DFT results

crystal, symmetry, system, method, remark, result
the 180° domain wall on (010) in polar orthorhombic (Pca21) Hf0.833Y0.083Nb0.083O2, -, "with the tetragonal pattern kept and the polar layers in register, one random arrangement of 216 sites", r2SCAN+rVV10, not checked against measurements; a lower form on the path isn't counted, "domain wall formation energy (DWE) 366 mJ/m²; average one-step migration barrier of a flat domain wall, O confined to its cation tetrahedron 92 mJ/m²"
h-BN, -, "C_B, spin-polarized, total moment 1 μB at charge state 0 and 0 μB at charge state -1", r²SCAN, such values missed their lab check, "E_rel (q = 0, from the q = -1 geometry) 0.86 eV; HR factor, q = 0, starting at the q = -1 geometry 28; effective phonon energy at charge 0, 0/-1 configuration coordinate 27 meV; E_rel (q = -1, from the q = 0 geometry) 0.50 eV; HR factor, q = -1, starting at the q = 0 geometry 9.1; effective phonon energy at charge -1, 0/-1 configuration coordinate 45 meV"
"(N, F) co-doped BaZrO₃ perovskite (1 N and 1 F on O sites per 8 f.u.)", -, "lowest-energy configuration found, zero stress, Pmm2, pseudocubic axes a ≤ b ≤ c", DFT-LDA, the same calculation in PBEsol on the r2SCAN+rVV10 structure missed its lab check; its symmetry isn't settled, "ε_∞,aa 4.92; ε_∞ along b 4.99; high-frequency relative permittivity parallel to the c axis 4.95"
a-Ga-Zn-O (cation ratio Ga:Zn = 2:1), -, "Zn atom (bonded to 4 O at 1.91 to 2.06 Å), quenched, defect-free, sample ID 8", HSE06 on r2SCAN geometries, such values missed their lab check; a learned potential made the glass, ⁶⁷Zn quadrupole coupling C_Q (eQV_zz/h) 36.5 MHz
regular Ge-O bond near the interface of HfO₂ on Ge(001), -, "0.0 Å into the Ge from interface 1, the upper (001) face of Ge against HfO2, total charge 0, reaction: Ge-O + H2 → Ge-H + H-O", r2SCAN + transition-state theory with a kT/h prefactor, one path at one site in one model; the bonds that change differ from those named; an end point may not be fully relaxed; not checked against measurements, "log10 of the ZPE-corrected forward rate constant in s⁻¹ at 125 °C -8.8; log10 of the ZPE-corrected forward rate constant in s⁻¹ at 400 °C 0.3; log10(k_reverse [s⁻¹]) at 125 °C, incl. ZPE -5.3; log10(k_reverse [s⁻¹]) at 400 °C, incl. ZPE 2.4"
monoclinic ZrO₂, P2₁/c, "Cᵢ, total magnetic moment 1 μB for q = -1 and 0 μB for q = -2, metastable configuration at q = -1", DD-r2SCAN, one charge is never the lowest (negative U); such values missed their lab check, "E_rel (q = -1, from the q = -2 geometry) 1.11 eV; HR factor, q = -1, starting at the q = -2 geometry 27; effective phonon energy at charge -1, -1/-2 configuration coordinate 35 meV; E_rel (q = -2, from the q = -1 geometry) 1.14 eV; HR factor, q = -2, starting at the q = -1 geometry 24; effective phonon energy at charge -2, -1/-2 configuration coordinate 41 meV"
"AlN(101̄0) with coadsorbed NH₂ and H, one on each first-layer Al and N atom, respectively", -, "Al atom (bonded to 2 C and Cl, and to N of the surface) of intact adsorbed AlMe2Cl, adsorption density 1.08 nm⁻²", PBEsol ΔSCF on r2SCAN+rVV10 geometries, "its lab check passed, but had no case like this; its calibration, in a metal, may not carry over", "E_B(Al 2p3/2) (adsorbate-free surface E_vac = 0, calibrated to one experimental line) 77.19 eV"
adsorbate-free W (110) facet, -, "C atom (in C11H10Co2O5; bonded to O and Co, and to 4 W of the surface) of the adsorbed product of the step CCTBA → CO* + C11H10Co2O5* (CCTBA dissociates at its Co-C bond), adsorption density 0.88 nm⁻²", r2SCAN on r2SCAN+rVV10 geometries, the product may have lower forms, "ground-state QTAIM charge of C -0.18 e; Bader atomic charge q(C) in the core-hole final state, hole charge counted -0.71 e; extra electrons in the adsorbate's Bader volumes with the core hole relative to the ground state (overestimate of charge transfer) 1.06"
MgF2(110), -, "ligand transfer F* + AlCl(CH3)2 → CH3* + AlFCl(CH3), which hands CH3 to a top Mg atom (originally bonded to 5 F), 1.58 nm² cell", r2SCAN+rVV10, this method missed its lab check on barriers; a higher saddle may lie on the way; a lower path may exist; the barrier may be largely the molecule's release from another site; the saddle may be that of another motion, E(TS) − E(adsorbed state) 1.60 eV; transition state energy with respect to the separated reactants -0.37 eV; reverse activation energy from the adsorbed products 0.34 eV
an extra Pt atom in fluorosilicate glass (SiOF) with 7% F, -, "charge -1, Fermi level at mid-gap, mean over cells' lowest sites", r2SCAN+rVV10 on r2SCAN geometries, not checked against measurements; the glass is a bond-switching model, solution energy with bulk platinum as the reference state 5.42 eV; solution energy referenced to the isolated Pt atom -0.69 eV
vapor-phase exchange reaction [Sn(N(CH₃)₂)4] + Si₂H₆ → [SnH(N(CH₃)₂)3] + CH₃N(CH₃)SiH₂SiH₃, -, -, ωB97X-D3(BJ), -, "internuclear separation of the reacting Sn–N bond in the first reactant 2.01 Å; Mayer bond order in reactant 1 of the Sn–N bond involved in the reaction 0.87; Hirshfeld charge q_Sn in reactant 1 0.66 e; Si–H bond length (reacting bond, second reactant) 1.49 Å; Mayer bond order in reactant 2 of the Si–H bond involved in the reaction 0.95; reaction-site Si charge in the second reactant from Hirshfeld population analysis 0.2 e"
"GaN in the flat-layer P6_3/mmc-type hexagonal structure (planarity imposed), with Mg on 8.33% and Si on 8.33% of cation sites", -, "lattice-matched in plane to wurtzite (0001), biaxially strained by 0%, one SQS supercell (Ga₄₀Mg₄Si₄N₄₈)", GGA-PBEsol, not checked against measurements, lattice parameter a 3.176 Å; lattice constant c 4.966 Å
"Si(110), with one H on each top Si atom", -, "reaction Si-H* + AlMe3 → Si-AlMe2* + CH4 (ligand exchange on a hydrogen-ended surface), 1.25 nm² cell", transition-state theory on r2SCAN+rVV10, not checked against measurements, log10 of the number of barrier crossings per second per free site from the gas at 1 Torr and 100 °C -8.8; log10 of the number of barrier crossings per second per free site from the gas at 1 Torr and 200 °C -6.9; log10 of the number of barrier crossings per second per free site from the gas at 1 Torr and 300 °C -5.6; log10 of the number of barrier crossings per second per free site from the gas at 1 Torr and 400 °C -4.7; base-10 logarithm of the forward reaction rate constant (s⁻¹) from the adsorbed complex at 100 °C -1.4; base-10 logarithm of the forward reaction rate constant (s⁻¹) from the adsorbed complex at 200 °C 1.6
an extra Rh atom in amorphous ZrO2, -, "charge +1, mean over cells", r²SCAN, a learned potential made the glass; an electronic state is unsure, Bader atomic charge of Rh at the TS of the hop 0.53 e; total magnetization at the diffusion saddle point 0.0 μB; d_NN(Rh) at the migration transition state 1.97 Å; E_strain of the glass (transition state of migration) 2.19 eV
reaction Rh(hfac)(CO)2(g) + NH3(g) → Rh(s) + 2 CF3CHO(g) + HCN(g) + 2 CO(g) + 1/2 H2(g), -, hfac: hexafluoroacetylacetonate, ωB97M(2) with measured sublimation enthalpies, the same calculation in ωB97M-V missed its lab check, ΔH_298K for the reaction 3.11 eV
monoclinic (P21/c) ZrO2 with Al on 6.25% of the cation sites and H on 3.12% of the anion sites, -, "stress-free, one quasi-random Zr30Al2O62H2 cell", r2SCAN+rVV10, -, "ε_r^S (static, mean) 19.1; lowest eigenvalue of the clamped static dielectric tensor 15.9; intermediate principal low-frequency dielectric constant at constant strain, ionic plus electronic 19.7; largest principal low-frequency dielectric constant, clamped (fixed strain) 21.6"
cyclo[CCHCH₂CHCCHCH₂CH]* → cyclo[CCCH₂CHCCHCH₂CH]* + H* on Pt(111), -, -, harmonic transition-state theory on r2SCAN+rVV10//rev-vdW-DF2, the same calculation in rev-vdW-DF2 missed its lab check on barriers, "log10(k_f/s⁻¹) at 200 °C 4.4; log10(k_f/s⁻¹) at 300 °C 6.0; log10(k_f/s⁻¹) at 400 °C 7.1; lg(k_rev/s⁻¹) at 300 °C, site-normalised, unit coverages 4.9"
a Si dangling bond (backed by two Si and one O) near the interface of HfO2 on Si(001), -, "0.6 Å into the Si from interface 2, the lower (001) face of Si against HfO2, total charge 0, reaction: among the atoms of Si-F + H2O, a step that breaks Si-F, Hf-O, O-Hf, Hf-O and O-H and forms Si-O, O-Hf, O-H, Hf-F and Hf-O", r²SCAN, one path at one site in one model; a more direct path may be much lower; an end point may not be fully relaxed; the products have a lower arrangement; not checked against measurements, activation energy of the reverse reaction 0.46 eV
a-Ga₂O₃, -, "O atom (bonded to 3 Ga; 3.20 Å from the defect) at an O vacancy holding two H (charge +2; as one H on metal and a hydroxyl; the missing O was bonded to 3 Ga; nearest metals Ga at 1.8 Å, Ga at 1.8 Å, Ga at 2.3 Å, Ga at 2.9 Å and Ga at 3.3 Å)", LAK on r2SCAN geometries, such values missed their lab check; a learned potential made the glass, ¹⁷O quadrupole coupling C_Q (eQV_zz/h) 4.04 MHz
transition state of the gas-phase protolysis Ru(MeCp)2 + HCOOH → Ru(HCOO)(MeCp) + MeCpH, -, singlet path; MeCpH: 1-methylcyclopentadiene, ωB97X-D3(BJ), -, Ru-C distance (breaking bond) 2.19 Å; MBO of the breaking Ru–C bond 2.07; H-O distance (breaking bond) 1.83 Å; MBO of the breaking H–O bond 0.08; Ru···O separation in the nascent bond 2.95 Å; Mayer bond order of the forming Ru-O bond 0.15
sinoite (Si₂N₂O), -, "(B_Si + P_Si) complex, charge -1, spin 1/2, about C1 symmetry, nucleus: N with 1 P at 1.73 Å and 2 Si at 1.73 to 1.74 Å, 1.73 Å from the atom with the most spin", r2SCAN on HSE06 geometries, this charge is never the stable one; in a test radical the isotropic part was over 25% off the all-electron value, isotropic hyperfine parameter A_iso of ¹⁴N 48.8 MHz; dipolar hyperfine coupling T of ¹⁴N (A∥ = A_iso + 2T) 2.74 MHz
monoclinic HfO2, P21/c, "Ca on Hf's site next to S on O's site, charge +4, at a 3-fold site of O, C1 symmetry, local vibrational mode: the 3rd highest of 3", r²SCAN, "its lab check passed, but had no case like this; the structure may be metastable in r2SCAN; may lie within the host's longitudinal optical band", harmonic frequency shift Δω for ³⁴S relative to ³²S at the defect's sulfur site -7.8 1/cm
"tetragonal P42/nmc phase of ZrO₂ with Mg on 3.12% of the cation sublattice, 1.56% of O sites vacant for charge compensation and a further 1.56% vacant without compensation", -, "cell and ions relaxed to zero stress, single Zr₃₁MgO₆₂ SQS cell", DFT-LDA, the same calculation in r2SCAN+rVV10 missed its lab check, "ε_r^S (static, mean) 39.1; lowest eigenvalue of the clamped static dielectric tensor 21.4; intermediate principal low-frequency dielectric constant at constant strain, ionic plus electronic 47.1; largest principal low-frequency dielectric constant, clamped (fixed strain) 48.9"
Ru(0001)/w-Al₀.₆₇Sc₀.₃₃N(0001)/Ru(0001) junction in short circuit, -, "8 cation planes thick, ordered alloy with zigzag chains of the rarer cation, hcp Ru strained to fit the film, abrupt single-domain model, with 1 N added for each outermost cation at its top interface, at the bottom electrode", r2SCAN+rVV10, this method missed its lab check; includes any change in the interface's bonding, change in electron barrier height on polarisation reversal (pointing away from the electrode minus towards it) -0.04 eV; effective electrode screening length (λ_eff) -0.002 Å
Ta₂AlC, P6₃/mmc, Nᵢ migration, r2SCAN+rVV10 on rescaled r2SCAN geometries, not checked against measurements, diffusion barrier in the (001) plane without zero-point correction 2.80 eV; E_m in the (001) plane (incl. r2SCAN ZPE) 2.76 eV
cubic SrTiO₃ (Pm-3m) doped with Ce on 6.25% of the Sr sites (1.0×10²¹ cm⁻³), -, "periodically doped with neutral impurities, r2SCAN cell parameters from before doping, excluding SOC", TASK on r2SCAN geometries, not checked against measurements; forms that distort the whole host were lower, net magnetisation per impurity atom 0.93 μB; local spin moment m_Ce 0.90 μB; magnetic moment μ_NN on the neighbors of Ce -0.04 μB
Al2SbAs, P-4m2, "Sn on Al's site, an ordered alloy, with the pure elements as reservoirs", HSE, not checked against measurements, "E_form (E_F at midgap) 0.99 eV; energetically most favorable charge state, Fermi level halfway between VBM and CBM 1 e; ΔE_f(q = +1) with the Fermi energy at the VBM 0.32 eV"
rutile TiO₂, -, "Os_Ti, spin-polarized, total moment 1 μB at charge state +3 and 2 μB at charge state +2", r²SCAN, "depends on the cell's size; from an extrapolated curve; such barriers missed their lab check, and real ones can be far lower", "electron capture barrier E_b (classical, CCD, initial charge state q = +3) 0.34 eV"
O vacancy near the interface of Hf₀.₅Zr₀.₅O₂/SiO₂ on Si(001), -, "0.6 Å into the amorphous SiO2 from interface 2, the first interface of SiO2 with Hf0.5Zr0.5O2, at a site bonded to 2 Si", HISS, one site in one model; a metastable level in HSE06; the carrier is trapped on other atoms nearby; not converged with the cell's size; the same calculation in HSE06 missed its lab check, (+2/+1) charge transition level above the Si VBM 1.18 eV
interstitial H near the interface of SiO₂ on Si₀.₇₅Ge₀.₂₅(001) strained to Si, -, "within amorphous SiO₂, 0.6 Å off interface 1, attached to 1 Si in charge state q = +1, to 1 Si in charge state q = -1", r²SCAN, one site in one model; shallow levels aren't counted; includes a wider rearrangement of the stack; its rebonding leaves an atom further out short of a bond, "thermodynamically stable charge state for E_F at the Si₀.₇₅Ge₀.₂₅ valence band maximum 1 e; q(E_F = E_CBM), Si₀.₇₅Ge₀.₂₅ 0.00 e"
hydrogen interstitial (H_i) in amorphous In-Zn oxide with In:Zn = 1:5, -, "150-atom supercell, sample 6", HSE06 + transition-state theory with r2SCAN prefactors, "a learned potential made the glass; the activation energy is too high, to judge by measurements", "log₁₀ D_q (cm² s⁻¹), q = +1, at 100 °C -14.0"
MgO, Fm-3m, "N on O's site next to a vacancy of Mg, charge +1, spin 1, about Cs symmetry, nucleus: Mg with 5 O at 1.94 to 2.16 Å and 1 N at 2.17 Å, 2.17 Å from the atom with the most spin", HSE, the isotropic part lacks core polarization, smallest-magnitude principal value of the ²⁵Mg hyperfine tensor 0.05 MHz; intermediate-magnitude principal value of the ²⁵Mg hyperfine tensor 1.47 MHz; largest-magnitude principal value of the ²⁵Mg hyperfine tensor 1.74 MHz